Calculated properties

We ran DFT (r2SCAN) on Rh1 Si3 Y1 in I4mm, tetragonal and found that its E_form is -0.8 eV per atom. When Cs1 Mn1 O2 in P41212, tetragonal is calculated with r2SCAN+U, the computed band-gap energy is 0.0 eV. In experiments on Cu1 Fe1 S2 (chalcopyrite, I-42d), the density is 4.2 g/cm³ (approximate). When Cu1 Fe1 S2 in R3m, rhombohedral is calculated with DFT (r2SCAN), the volumetric mass density is 4.21 g cm⁻³, the decomposition energy (negative if stable) is 66 meV/atom and the E_coh is 4.09 eV per atom. We ran DFT (r2SCAN) on ZrTiZn4 in F-43m and found that its E_form is -0.3 eV per atom. We ran DFT (r2SCAN) on Al3 B2 Ru4 in P4/mmm, tetragonal and found that its magnetic moment per atom is 0.0 μB per atom. Measurements on Cu3Sn (Pmmn) find a density of 8.9 g/cm³ (orthorhombic Cu3Ti type). We ran DFT (r2SCAN) on epsilon-Cu3Sn in Pmmn, orthorhombic and found that its volumetric mass density is 9.16 g cm⁻³, its decomposition energy (negative if stable) is 32 meV/atom, its E_coh is 3.70 eV per atom and its DOS at the Fermi level is 0.26 per eV per atom. When B6 Gd1 Ta2 in P63/mmc, hexagonal is calculated with the learned potential PET-OMATPES, at its own relaxed structure and not DFT's, the mean atomic volume of the MLFF-optimized structure is 10.50 Å3/atom, the MLFF-predicted E_form after MLFF relaxation is -0.640 eV per atom and the MLIP energy above competing phases (MLIP-relaxed structures) is 111 meV/atom. We ran DFT (r2SCAN) on YPb2 in Cmcm and found that its magnetic moment per atom is 0.0 μB per atom.